formula, system, theory, remark, result
intermediate complex in the gas-phase protolytic reaction between RhClF5 and HCl forming RhCl2F4 and HF, "quartet, whose only reacting bonds are the old Rh-F and the new H-F, off the path", ωB97M-V//ωB97X-D3(BJ), not checked against measurements, "H(298 K) − ΣH(free reactants, 298 K) -113.3 kJ/mol"
gas-phase dissociative electron attachment e⁻ + Se(tBu)2 → Se(tBu) + tBu⁻, -, ωB97M-V//ωB97X-D3(BJ), not checked against measurements, 0 K thermochemical limit for the reaction 2.47 eV
interstitial Mn in amorphous InGaZnO4, EF − E_VBM = Eg/2, PBEsol on r²SCAN geometries, not checked against measurements; a learned potential made the glass, most stable charge state 4 e
fifth transition state in the aqueous cleavage of the Si-N bond of SiF3-NHSi(NH2)3 (a cluster model of silicon nitride) by HF with H3O⁺, "3 further explicit waters, etchant at 1 mol/L, its parts already together, associative path; at this point: Si-N breaks", ωB97M-V/SMD//B3LYP-D4, -, Wiberg bond order (WBO) of the silicon–nitrogen bond to the leaving group 0.16; intrinsic atomic orbital (IAO) charge on the Si center 2.00 e; IAO atomic charge on the departing N atom -0.99 e